- alpha-quartz silicon dioxide, C_O-H_i associate, charge +1, C1 symmetry, atom: the defect's C, with 1 H and 2 Si as neighbours: r2SCAN meta-GGA single-atom (Einstein) wavenumber (stiffest axis, with all other atoms held) 984 cm-1, single-atom (Einstein) wavenumber (middle axis, with all other atoms held) 859 cm-1, single-atom (Einstein) wavenumber (softest axis, with all other atoms held) 502 cm-1
- wurtzite gallium(III) nitride (P6_3mc), Cl_N center, charge +2, C3v symmetry, atom: the defect's Cl, with 4 Ga as neighbours: PBEsol at r2SCAN's lattice single-atom (Einstein) wavenumber (stiffest axis, with all other atoms held, 72-site cell, one k-point) 270 cm-1
- diamond cubic elemental silicon (Fd-3m), Al_Si-Cu_i associate, charge 0, C3v symmetry, atom: the defect's Al, with 4 Si and 1 Cu as neighbours: r2SCAN meta-GGA single-atom (Einstein) wavenumber (stiffest axis, with all other atoms held) 438 cm-1, single-atom (Einstein) wavenumber (middle axis, with all other atoms held) 283 cm-1, single-atom (Einstein) wavenumber (softest axis, with all other atoms held) 278 cm-1, single-atom (Einstein) wavenumber (stiffest axis, with all other atoms held, 64-site cell, one k-point) 445 cm-1
- beta-Si3N4 (P63/m), C on N's site next to C on Si's site, charge -1, Cs symmetry, atom: one of the defect's two C, with 1 C and 2 N as neighbours: r2SCAN meta-GGA (remark: further local modes may be missing) single-atom (Einstein) wavenumber (stiffest axis, with all other atoms held) 1169 cm-1, single-atom (Einstein) wavenumber (middle axis, with all other atoms held) 866 cm-1, single-atom (Einstein) wavenumber (softest axis, with all other atoms held) 562 cm-1
- zincite (zinc(II) oxide), Mg_Zn center, charge 0, C3v symmetry, atom: the defect's Mg, with 4 O as neighbours: r2SCAN meta-GGA single-atom (Einstein) wavenumber (stiffest axis, with all other atoms held) 402 cm-1, single-atom (Einstein) wavenumber (middle axis, with all other atoms held) 401 cm-1, single-atom (Einstein) wavenumber (softest axis, with all other atoms held) 383 cm-1
- indium gallium zinc oxide (P2/m), N_O-Si_Ga associate, Ga and Zn ordered in rows, charge +1, C1 symmetry, atom: the defect's N, with 1 Si, 1 Ga and 1 Zn as neighbours: r2SCAN meta-GGA single-atom (Einstein) wavenumber (stiffest axis, with all other atoms held) 709 cm-1, single-atom (Einstein) wavenumber (middle axis, with all other atoms held) 520 cm-1, single-atom (Einstein) wavenumber (softest axis, with all other atoms held) 399 cm-1
- zinc-blende cadmium(II) telluride, As_Te-H_i associate, charge 0, C3v symmetry, atom: the defect's H, with 1 As and 1 Cd as neighbours: r2SCAN meta-GGA single-atom (Einstein) wavenumber (stiffest axis, with all other atoms held) 2054 cm-1, single-atom (Einstein) wavenumber (middle axis, with all other atoms held) 420 cm-1, single-atom (Einstein) wavenumber (softest axis, with all other atoms held) 420 cm-1
- monoclinic HfO2 (P21/c), C on O's site next to Zr on Hf's site, charge +4, at a 3-fold site of O, C1 symmetry, atom: the defect's C, with 2 O, 1 Zr and 1 Hf as neighbours: r2SCAN meta-GGA single-atom (Einstein) wavenumber (stiffest axis, with all other atoms held) 1074 cm-1, single-atom (Einstein) wavenumber (middle axis, with all other atoms held) 992 cm-1, single-atom (Einstein) wavenumber (softest axis, with all other atoms held) 507 cm-1
- corundum (aluminium oxide), F_O center, charge +1, C2 symmetry, atom: the defect's F, with 4 Al as neighbours: HSE06 at r2SCAN's lattice single-atom (Einstein) wavenumber (stiffest axis, with all other atoms held) 401 cm-1
- 4H-SiC (P63mc), N on C's site, 4H polytype, charge +1, C3v symmetry, atom: the defect's N, with 4 Si as neighbours: RPBE at r2SCAN's lattice single-atom (Einstein) wavenumber (stiffest axis, with all other atoms held) 593 cm-1
- β-Ga2O3 (C2/m), interstitial C, charge +4, Cs symmetry, atom: the defect's C, with 3 O as neighbours: r2SCAN meta-GGA (remark: further local modes may be missing) single-atom (Einstein) wavenumber (stiffest axis, with all other atoms held) 1250 cm-1, single-atom (Einstein) wavenumber (middle axis, with all other atoms held) 1182 cm-1, single-atom (Einstein) wavenumber (softest axis, with all other atoms held) 762 cm-1
- sinoite (disilicon dinitride oxide), O_N center, charge +1, C1 symmetry, atom: the defect's O, with 3 Si as neighbours: PBEsol at r2SCAN's lattice single-atom (Einstein) wavenumber (stiffest axis, with all other atoms held) 643 cm-1
- zinc-blende SiGe (F-43m), O_i center, an ordered alloy, charge 0, Cs symmetry, atom: the defect's O, with 1 Si and 1 Ge as neighbours: r2SCAN meta-GGA single-atom (Einstein) wavenumber (stiffest axis, with all other atoms held) 923 cm-1, single-atom (Einstein) wavenumber (middle axis, with all other atoms held) 297 cm-1, single-atom (Einstein) wavenumber (softest axis, with all other atoms held) 125 cm-1
- bixbyite indium sesquioxide, F_O center, charge +1, C1 symmetry, atom: the defect's F, with 4 In and 2 O as neighbours: r2SCAN meta-GGA single-atom (Einstein) wavenumber (stiffest axis, with all other atoms held) 368 cm-1, single-atom (Einstein) wavenumber (middle axis, with all other atoms held) 257 cm-1, single-atom (Einstein) wavenumber (softest axis, with all other atoms held) 231 cm-1
- fluorite calcium difluoride, O_F-H_i associate, charge 0, C3v symmetry, atom: the defect's O, with 1 H, 4 Ca and 6 F as neighbours: r2SCAN meta-GGA single-atom (Einstein) wavenumber (stiffest axis, with all other atoms held) 963 cm-1, single-atom (Einstein) wavenumber (middle axis, with all other atoms held) 327 cm-1, single-atom (Einstein) wavenumber (softest axis, with all other atoms held) 325 cm-1
- monoclinic ZrO2 (P21/c), interstitial N, charge +1, C1 symmetry, atom: the defect's N, with 2 O and 2 Zr as neighbours: r2SCAN meta-GGA single-atom (Einstein) wavenumber (stiffest axis, with all other atoms held) 717 cm-1, single-atom (Einstein) wavenumber (middle axis, with all other atoms held) 571 cm-1, single-atom (Einstein) wavenumber (softest axis, with all other atoms held) 508 cm-1